Simulation summary

Task: estimate the HSE06+D3 result for chalcopyrite zinc tin arsenide.
Answer: formation energy -0.2 eV per atom
In the lab, it shows a formation enthalpy of -58.6 kJ/mol.

Q: What does r2SCAN give for AlBe4LiN4 (C2/m)?
A: The formation energy is -1.2 eV per atom.

Task: estimate the r2SCAN result for Au2Zr6O (I4/mmm).
Answer: formation energy -1.0 eV per atom

Task: estimate the r2SCAN result for Nb2Zr3Si3 (P6_3/mcm).
Answer: formation energy -0.9 eV per atom

Q: What does r²SCAN+D4 give for CdBi2O4 (C2/m)?
A: The formation energy is -1.3 eV per atom.

Task: estimate the r2SCAN result for PdLi2Sb (Fm-3m).
Answer: formation energy -0.5 eV per atom

Q: What does r²SCAN+rVV10 give for BaRuO5 (R32)?
A: The formation energy is -1.5 eV per atom.

Q: What does r2SCAN give for In2O5C (Cm)?
A: The formation energy is -1.5 eV per atom.

Q: What does r2SCAN give for PbCdSb2P12 (Pnma)?
A: The formation energy is 0.0 eV per atom.

Task: estimate the r2SCAN result for Ca(H2PO2)2 (C2/c).
Answer: formation energy -1.6 eV per atom
Experiment gives it a formation enthalpy of -1752.7 kJ/mol (single crystal, 298 K).

Task: estimate the r²SCAN+rVV10 result for PbLi2Cl6 (C2/m).
Answer: formation energy -1.5 eV per atom

Q: What does r²SCAN+rVV10 give for alpha-cristobalite silica (P4_12_12)?
A: The formation energy is -3.0 eV per atom.
Experimentally, SiO2 (P41212) has a formation enthalpy of -909.5 kJ/mol (α-cristobalite, 298 K).

Q: What does r2SCAN give for YTeF (P4/nmm)?
A: The formation energy is -2.8 eV per atom.

Task: estimate the r2SCAN result for OsFe3Ti2Si2 (R3m).
Answer: formation energy -0.5 eV per atom

Task: estimate the r2SCAN result for AlIrLa (Pnma).
Answer: formation energy -0.9 eV per atom

Q: What does r2SCAN give for antifluorite Rh2As?
A: The formation energy is -0.5 eV per atom.

Q: What does r2SCAN give for CuMgGe (P4/nmm)?
A: The formation energy is -0.2 eV per atom.

Q: What does r²SCAN+rVV10 give for KAs2F7 (P2_1/c)?
A: The formation energy is -2.5 eV per atom.

Q: What does r2SCAN give for NiPtGa (C2/m)?
A: The formation energy is -0.5 eV per atom.

Q: What does r2SCAN give for PaInO4 (P4/mmm)?
A: The formation energy is -3.0 eV per atom.

Q: What does r2SCAN give for Al4ThHo (P6/mmm)?
A: The formation energy is -0.5 eV per atom.

Task: estimate the PBEsol result for BaNiAs (P63/mmc).
Answer: formation energy -0.7 eV per atom

Task: estimate the r2SCAN result for Pd12Mg4Pr3Ca3 (R3m).
Answer: formation energy -0.7 eV per atom

Q: What does r2SCAN give for HZO (HfZrO4) (P-1)?
A: The formation energy is -3.8 eV per atom.